{"compound": "Ca3Ga3TaSi2O14", "space_group": "P321", "method": "r2SCAN", "mean on site force constant (Ca) [N/m]": 106, "mean on site force constant (Ga) [N/m]": 369, "mean on site force constant (Ta) [N/m]": 530, "mean on site force constant (Si) [N/m]": 742, "mean on site force constant (O) [N/m]": 278}
{"compound": "ZnS", "space_group": "P3m1", "method": "r2SCAN", "remark": "signs depend on the cell's orientation", "second-harmonic coefficient (d33) [pm/V]": 11.4, "second-harmonic coefficient (d31) [pm/V]": -5.11, "second-harmonic coefficient (d22) [pm/V]": 0.01}
{"compound": "Ca3FeRhO6", "space_group": "R-3c", "system": "at 300 K", "method": "r2SCAN+U", "cubic forces at classical thermal displacements percent of harmonic": 15, "four phonon percent of heat carrying phonons scattering": 8, "tunnelling percent of conductivity": 18}
{"compound": "AgIn₂SbO₆", "space_group": "R3", "method": "r2SCAN", "electronic permittivity": 4.66, "ionic permittivity": 6.84, "refractive index": 2.16, "birefringence": 0.081, "reflectance below the gap": 0.135, "electronic polarisability [Å³ per formula unit]": 17.1}
{"compound": "α-FeSO4", "space_group": "Cmcm", "method": "r2SCAN+U", "remark": "without LO-TO splitting", "highest zone-center phonon frequency [cm⁻¹]": 1222}
{"compound": "TlBa₂PrCu₂O₇", "space_group": "P4/mmm", "method": "r2SCAN", "volume [Å³ per atom]": 14.8}
{"compound": "Ba(OH)₂·H₂O", "space_group": "Pmc2₁", "system": "n-type conduction", "method": "r2SCAN + SOC", "Seebeck coefficient at 300 K (doping 1e+18 per cm³) [μV/K]": -408, "Seebeck coefficient at 300 K (doping 1e+19 per cm³) [μV/K]": -217, "Seebeck coefficient at 300 K (doping 1e+20 per cm³) [μV/K]": -71}
{"compound": "CuScW₂O₈", "space_group": "P-1", "method": "HSE06", "electronic permittivity": 4.85, "refractive index": 2.20, "birefringence": 0.251, "reflectance below the gap": 0.141, "electronic polarisability [Å³ per formula unit]": 19.2}
{"compound": "CaSn4Te5", "space_group": "Immm", "method": "r2SCAN+rVV10", "rms displacement along one axis at 0 K (Ca) [Å]": 0.055, "rms displacement along one axis at 0 K (Sn) [Å]": 0.048, "rms displacement along one axis at 0 K (Te) [Å]": 0.041}
{"compound": "Mn3CrO8", "space_group": "P63mc", "system": "at 300 K", "method": "r2SCAN+U", "median free path (heat carriers) [nm]": 89, "median speed (heat carriers) [km/s]": 4.0, "median lifetime (heat carriers) [ps]": 21}
{"compound": "Ca3(BO3)2", "space_group": "R-3c", "method": "r2SCAN", "mean phonon frequency (Ca) [cm-1]": 225, "mean phonon frequency (B) [cm-1]": 896, "mean phonon frequency (O) [cm-1]": 470}
{"compound": "ordered CdTe₀.₂₅Se₀.₅S₀.₂₅", "space_group": "I-42m", "method": "r2SCAN and r2SCAN+rVV10", "highest polar longitudinal frequency [cm-1]": 285}